Simulation summary

| Compound | Space group | Case | Method | Mean distance between the dopant and its 13 nearest neighbours [Å] | Change in average atomic volume [%] |
|---|---|---|---|---|---|
| Zr3AgZn2 | #123 | point defect Hf_Zr (13-fold site), on 1 of 12 sublattice sites | GGA-PBEsol | 3.023 | -0.280 |